DFT results

1. amorphous InGaZnO4, O atom (bonded to 1 In, 2 Ga and 1 Zn; 3.63 Å from the defect) at interstitial H (charge -1; as a hydroxyl; nearest metals Zn at 2.4 Å, Ga at 2.7 Å, In at 2.8 Å, In at 2.9 Å and Zn at 3.3 Å): r²SCAN (remark: not checked against measurements; a learned potential made the glass; metals trap two of the electrons, and in HSE06 such forms are almost never as stable as charge +1; includes a lasting rearrangement of the glass; without the cell's charged background, about 0.2 eV higher per unit of positive charge; with the core hole its sign may differ) O 1s binding energy shift in the initial-state approximation, relative to the O mean in the pristine film 0.88 eV, O 1s BE shift (initial state only, same atom, defective minus pristine) 0.08 eV